Calculated properties

Ca8SrSb6 [R-3], (0001) facet, terminated by 3 Ca over 3 Sb, from the bulk band edges; hybrid DFT (HSE06); ionization potential 3.11 eV
wurtzite aluminium nitride [P63mc], (11-20) facet, terminated by AlN over AlN, from the bulk band edges; hybrid DFT (HSE06); ionization potential 6.66 eV [measured: AlN (P63mc): ionisation energy = 9.5 eV (air-exposed epitaxial film, unchanged after sputter and anneal, synchrotron ARUPS)]
BiHSe2O6 [Cmc21], (100) facet, terminated by 2 O over BiHSe2O2, from the bulk band edges; r²SCAN+rVV10; ionization potential 6.30 eV
ordered Bi2Se0.5S2.5 [C2/m], (001) facet, terminated by half a plane of S over S and Bi, from the bulk band edges; r²SCAN+rVV10; ionization potential 5.96 eV
FePtSbO6 [P-31c], (10-10) surface, ending in half a plane of Fe2O4 over PtSbO4, from the bulk band edges; hybrid DFT (HSE06); ionization potential 7.35 eV
AgZnGaS3 [Cm], (010) surface, ending in AgZnGaS3 over AgZnGaS3, from the bulk band edges; hybrid DFT (HSE06); ionization potential 6.10 eV
PrSiP3 [Pna21], (010) facet, terminated by P over Si2P, from the bulk band edges; DFT (r2SCAN) (remark: 4f levels left out); ionization potential 5.57 eV
Mo4ThK4O16 [I41/a], (001) facet, terminated by 2 O over 2 O and 4 O, from the bulk band edges; hybrid DFT (HSE06); ionization potential 8.43 eV
Cu2CaF9 [P321], (01-11) facet, terminated by F over F and F, from the bulk band edges; DFT (r2SCAN) (remark: The work function lies outside the usual range, so it may be wrong; The electron affinity lies outside the usual range, so it may be wrong); ionization potential 9.44 eV
RuMg2H6 [Fm-3m], (111) facet, terminated by MgH3 over Ru, from the bulk band edges; DFT (r2SCAN); ionization potential 5.71 eV
Mo5Bi14O36 [C2], (100) facet, terminated by BiO over O, from the bulk band edges; DFT (r2SCAN); ionization potential 6.28 eV
Sr3Ge2As4 [P21/c], (10-1) facet, terminated by Ge over GeAs, from the bulk band edges; hybrid DFT (HSE06); ionization potential 4.17 eV
La3MnAlS7 [P63], (10-10) surface, ending in S over S and La, from the bulk band edges; DFT (r2SCAN); ionization potential 5.66 eV
langasite-type Zn3La3Ge2SbO14, (10-10) facet, terminated by O over La, from the bulk band edges; DFT (r2SCAN); ionization potential 6.09 eV
ordered W0.75Mo0.25S2 [P-6m2], (0001) facet, terminated by S over W, S, S, W, S, S and W, from the bulk band edges; r²SCAN+rVV10; ionization potential 5.31 eV
GaCo4CuS8 [F-43m], (110) facet, terminated by half a plane of S over 2 Co, from the bulk band edges; hybrid DFT (HSE06); ionization potential 6.08 eV
BaMn3(P2O7)2 [P21/c], (10-1) surface, ending in half a plane of O over Mn, half a plane of O, half a plane of O, P, half a plane of O and O, from the bulk band edges; hybrid DFT (HSE06); ionization potential 6.63 eV
rutile zinc(II) fluoride, (100) facet, terminated by F over Zn, from the bulk band edges; DFT (r2SCAN); ionization potential 9.11 eV
Zn2MoO7Se [P21], (001) facet, terminated by OSe over 2 O, from the bulk band edges; DFT (r2SCAN); ionization potential 7.53 eV
AlYGeO5 [Pbam], (010) facet, terminated by 2 O over Y, from the bulk band edges; hybrid DFT (HSE06); ionization potential 9.14 eV
MgFeCrO4 [Imma], (001) surface, ending in half a plane of Mg over 2 O, from the bulk band edges; r²SCAN+U; ionization potential 5.01 eV
monoclinic silver rhodanide, (10-1) facet, terminated by half a plane of Ag2N2 over C, from the bulk band edges; DFT (r2SCAN); ionization potential 5.69 eV
KZnBe3F9 [P-6c2], (11-20) surface, ending in F over half a plane of Be2F4, F, Be and 4 F, from the bulk band edges; hybrid DFT (HSE06); ionization potential 11.84 eV
Fe3Tl2S4 [Ibam], (110) facet, terminated by Fe over 2 S, Tl and Fe, from the bulk band edges; DFT (r2SCAN); ionization potential 4.77 eV